An O atom (bonded to 4 In; 3.66 Å from the defect) at an O vacancy holding two H (charge 0; as two H on metals; the missing O was bonded to 4 In; nearest metals In at 2.1 Å, In at 2.4 Å, In at 2.7 Å, In at 2.8 Å and In at 3.5 Å) in amorphous In2O3 was studied in r²SCAN (remark: not checked against measurements; a learned potential made the glass; includes a lasting rearrangement of the glass; with the core hole its sign may differ), where its initial-state contribution to the O 1s binding energy shift from the average over O atoms in the defect-free film equals 0.12 eV and its initial-state O 1s core-level binding energy shift relative to the same atom in the defect-free structure equals -0.10 eV. An O atom (neighbours Ga at 1.74 Å (which has 3 O), Zn at 1.95 Å (4 O), Zn at 2.00 Å (4 O); 3.03 Å from the defect) at an O vacancy (charge +2; the missing O was bonded to 1 In, 1 Ga and 1 Zn; nearest metals Zn at 2.2 Å, Ga at 2.5 Å, In at 2.7 Å, Ga at 3.2 Å and In at 3.4 Å) in InGaZnO₄ (amorphous, quench rate = 3 K/ps) was studied in r²SCAN (remark: not checked against measurements; a learned potential made the glass; without the cell's charged background, about 0.2 eV higher per unit of positive charge; with the core hole its sign may differ), where its initial-state contribution to the O 1s binding energy shift from the average over O atoms in the defect-free film equals 0.42 eV and its initial-state O 1s core-level binding energy shift relative to the same atom in the defect-free structure equals 0.86 eV. An O atom (bonded to 3 In and 1 Ga; 2.67 Å from the defect) at interstitial H (charge -1; as a hydroxyl; nearest metals In at 2.6 Å, Zn at 2.6 Å, In at 2.6 Å, In at 2.6 Å and Zn at 2.7 Å) in a-InGaZnO (In:Ga:Zn = 2:1:1) was studied in r²SCAN (remark: not checked against measurements; a learned potential made the glass; it may ionize in a larger cell; metals trap two of the electrons, and in HSE06 such forms are almost never as stable as charge +1; without the cell's charged background, about 0.2 eV higher per unit of positive charge; with the core hole its sign may differ), where its initial-state contribution to the O 1s binding energy shift from the average over O atoms in the defect-free film equals -0.08 eV and its initial-state O 1s core-level binding energy shift relative to the same atom in the defect-free structure equals 0.12 eV. Within r²SCAN, an O atom (bonded to 4 In; 3.11 Å from the defect) at an O vacancy holding two H (charge 0; as two H on metals; the missing O was bonded to 4 In; nearest metals In at 2.1 Å, In at 2.2 Å, In at 2.3 Å, In at 2.3 Å and In at 3.4 Å) in a-InGaZnO (In:Ga:Zn = 10:1:1) (remark: not checked against measurements; a learned potential made the glass; with the core hole its sign may differ) is found to have an initial-state contribution to the O 1s binding energy shift from the average over O atoms in the defect-free film of 0.14 eV and an initial-state O 1s core-level binding energy shift relative to the same atom in the defect-free structure of 0.10 eV. Within r²SCAN, an O atom (bonded to 1 In and 2 Zn; 2.54 Å from the defect) at interstitial H (charge -1; as H on metal; nearest metals Zn at 1.8 Å, Zn at 1.9 Å, In at 2.1 Å, Zn at 2.9 Å and Zn at 3.0 Å) in amorphous oxide of In and Zn in the atomic ratio 1:3 (remark: not checked against measurements; a learned potential made the glass; usually not the lowest form at this charge; without the cell's charged background, about 0.2 eV higher per unit of positive charge; with the core hole its sign may differ) is found to have an initial-state contribution to the O 1s binding energy shift from the average over O atoms in the defect-free film of -0.38 eV and an initial-state O 1s core-level binding energy shift relative to the same atom in the defect-free structure of -0.24 eV. An O atom (bonded to 2 In and 1 Zn; 3.95 Å from the defect) at an O vacancy holding one H (charge +1; as H on metal; the missing O was bonded to 1 In, 1 Ga and 2 Zn; nearest metals Ga at 1.7 Å, Zn at 2.1 Å, In at 2.5 Å, Zn at 2.8 Å and Zn at 3.5 Å) in a-InGaZnO (In:Ga:Zn = 4:2:3) was studied in r²SCAN (remark: not checked against measurements; a learned potential made the glass; without the cell's charged background, about 0.2 eV higher per unit of positive charge; with the core hole its sign may differ), where its initial-state contribution to the O 1s binding energy shift from the average over O atoms in the defect-free film equals -0.29 eV and its initial-state O 1s core-level binding energy shift relative to the same atom in the defect-free structure equals -0.01 eV. An O atom (bonded to 1 In and 2 Ga; 3.20 Å from the defect) at an O vacancy holding one H (charge +1; as H on metal; the missing O was bonded to 2 In and 1 Ga; nearest metals Ga at 1.8 Å, In at 2.1 Å, In at 2.2 Å, Ga at 3.1 Å and Ga at 3.2 Å) in a-InGaZnO (In:Ga:Zn = 1:3:2) was studied in r²SCAN (remark: not checked against measurements; a learned potential made the glass; without the cell's charged background, about 0.2 eV higher per unit of positive charge; with the core hole its sign may differ), where its initial-state contribution to the O 1s binding energy shift from the average over O atoms in the defect-free film equals 0.50 eV and its initial-state O 1s core-level binding energy shift relative to the same atom in the defect-free structure equals 0.11 eV. An O atom (bonded to 2 In, 1 Ga and 1 Zn; 2.62 Å from the defect) at interstitial H (charge -1; as H on metal; nearest metals In at 1.8 Å, Zn at 1.9 Å, In at 2.3 Å, Ga at 2.5 Å and Zn at 3.4 Å) in a-InGaZnO (In:Ga:Zn = 5:1:3) was studied in r²SCAN (remark: not checked against measurements; a learned potential made the glass; usually not the lowest form at this charge; without the cell's charged background, about 0.2 eV higher per unit of positive charge; with the core hole its sign may differ), where its initial-state contribution to the O 1s binding energy shift from the average over O atoms in the defect-free film equals 0.10 eV and its initial-state O 1s core-level binding energy shift relative to the same atom in the defect-free structure equals -0.32 eV. An O atom (bonded to 3 Ga; 3.95 Å from the defect) at interstitial H (charge -1; as a hydroxyl; nearest metals Ga at 2.4 Å, Ga at 2.7 Å, Ga at 3.6 Å, Ga at 3.7 Å and Ga at 3.7 Å) in amorphous Ga2O3 was studied in r²SCAN (remark: not checked against measurements; a learned potential made the glass; metals trap two of the electrons, and in HSE06 such forms are almost never as stable as charge +1; without the cell's charged background, about 0.2 eV higher per unit of positive charge; with the core hole its sign may differ), where its initial-state contribution to the O 1s binding energy shift from the average over O atoms in the defect-free film equals 0.60 eV and its initial-state O 1s core-level binding energy shift relative to the same atom in the defect-free structure equals 0.01 eV. Within r²SCAN, an O atom (of a hydroxyl; neighbours Zn at 1.96 Å (which has 4 O), Zn at 1.99 Å (5 O), In at 2.21 Å (4 O); H at 0.979 Å; 0.98 Å from the defect) at interstitial H (charge -1; as a hydroxyl; nearest metals Zn at 2.4 Å, Zn at 2.6 Å, Zn at 2.6 Å, Ga at 2.7 Å and In at 2.7 Å) in a-InGaZnO (In:Ga:Zn = 1:1:4) (remark: not checked against measurements; a learned potential made the glass; the structure isn't a minimum in HSE06; it may ionize in a larger cell; metals trap two of the electrons, and in HSE06 such forms are almost never as stable as charge +1; without the cell's charged background, about 0.2 eV higher per unit of positive charge; with the core hole its sign may differ) is found to have an initial-state contribution to the O 1s binding energy shift from the average over O atoms in the defect-free film of 0.18 eV and an initial-state O 1s core-level binding energy shift relative to the same atom in the defect-free structure of 0.39 eV. An O atom (bonded to 3 In and 2 Zn; to 2 In and 2 Zn without the defect; 2.60 Å from the defect) at an O vacancy holding two H (charge 0; as two H on metals; the missing O was bonded to 4 In; nearest metals In at 2.1 Å, In at 2.2 Å, In at 2.2 Å, In at 2.3 Å and Zn at 3.5 Å) in amorphous oxide of In and Zn in the atomic ratio 1:1 was studied in r²SCAN (remark: not checked against measurements; a learned potential made the glass; with the core hole its sign may differ), where its initial-state contribution to the O 1s binding energy shift from the average over O atoms in the defect-free film equals -0.30 eV and its initial-state O 1s core-level binding energy shift relative to the same atom in the defect-free structure equals 0.00 eV. An O atom (bonded to 1 In, 1 Ga and 1 Zn; 3.84 Å from the defect) at interstitial H (charge +1; as a hydroxyl; nearest metals Ga at 2.4 Å, In at 2.5 Å, Zn at 2.8 Å, Ga at 2.9 Å and In at 3.4 Å) in a-InGaZnO (In:Ga:Zn = 2:2:1) was studied in r²SCAN (remark: not checked against measurements; a learned potential made the glass; without the cell's charged background, about 0.2 eV higher per unit of positive charge; with the core hole its sign may differ), where its initial-state contribution to the O 1s binding energy shift from the average over O atoms in the defect-free film equals -0.85 eV and its initial-state O 1s core-level binding energy shift relative to the same atom in the defect-free structure equals -0.06 eV. Within r²SCAN, an O atom (bonded to 2 In and 2 Zn; 2.50 Å from the defect) at interstitial H (charge -1; as H on metal; nearest metals Zn at 1.7 Å, In at 1.9 Å, Zn at 2.3 Å, Zn at 2.9 Å and Ga at 3.1 Å) in a-InGaZnO (In:Ga:Zn = 1:1:2) (remark: not checked against measurements; a learned potential made the glass; usually not the lowest form at this charge; includes a lasting rearrangement of the glass; without the cell's charged background, about 0.2 eV higher per unit of positive charge; with the core hole its sign may differ) is found to have an initial-state contribution to the O 1s binding energy shift from the average over O atoms in the defect-free film of -0.28 eV and an initial-state O 1s core-level binding energy shift relative to the same atom in the defect-free structure of -0.30 eV. An O atom (bonded to 2 In and 1 Ga; 3.31 Å from the defect) at interstitial H (charge -1; as a hydroxyl; nearest metals Zn at 2.4 Å, Zn at 2.5 Å, In at 2.6 Å, In at 2.6 Å and In at 2.7 Å) in a-InGaZnO (In:Ga:Zn = 2:1:3) was studied in r²SCAN (remark: not checked against measurements; a learned potential made the glass; metals trap two of the electrons, and in HSE06 such forms are almost never as stable as charge +1; includes a lasting rearrangement of the glass; without the cell's charged background, about 0.2 eV higher per unit of positive charge; with the core hole its sign may differ), where its initial-state contribution to the O 1s binding energy shift from the average over O atoms in the defect-free film equals -0.03 eV and its initial-state O 1s core-level binding energy shift relative to the same atom in the defect-free structure equals -0.16 eV. An O atom (bonded to 2 In and 1 Ga; 3.08 Å from the defect) at interstitial H (charge -1; as H on metal; nearest metals Ga at 1.6 Å, Ga at 2.4 Å, Ga at 2.7 Å, Ga at 2.8 Å and Zn at 3.4 Å) in a-InGaZnO (In:Ga:Zn = 1:2:1) was studied in r²SCAN (remark: not checked against measurements; a learned potential made the glass; usually not the lowest form at this charge; without the cell's charged background, about 0.2 eV higher per unit of positive charge; with the core hole its sign may differ), where its initial-state contribution to the O 1s binding energy shift from the average over O atoms in the defect-free film equals -0.48 eV and its initial-state O 1s core-level binding energy shift relative to the same atom in the defect-free structure equals -0.23 eV. An O atom (bonded to 2 Ga and 1 Zn; 3.14 Å from the defect) at an O vacancy holding two H (charge +2; as one H on metal and a hydroxyl; the missing O was bonded to 1 In and 2 Ga; nearest metals Ga at 1.6 Å, Ga at 2.0 Å, In at 2.6 Å, Ga at 3.2 Å and Ga at 3.3 Å) in a-InGaZnO (In:Ga:Zn = 1:4:1) was studied in r²SCAN (remark: not checked against measurements; a learned potential made the glass; without the cell's charged background, about 0.2 eV higher per unit of positive charge; with the core hole its sign may differ), where its initial-state contribution to the O 1s binding energy shift from the average over O atoms in the defect-free film equals -0.18 eV and its initial-state O 1s core-level binding energy shift relative to the same atom in the defect-free structure equals 0.09 eV.